Computed values

Compound; Symmetry; Functional; Bulk modulus [GPa]
LiAgGa2Te4; I-4; PET-OMAD-S (machine-learned potential); 36
Ba2AgAuAs2; P-6m2, hexagonal; PET-OMat-S (machine-learned potential); 49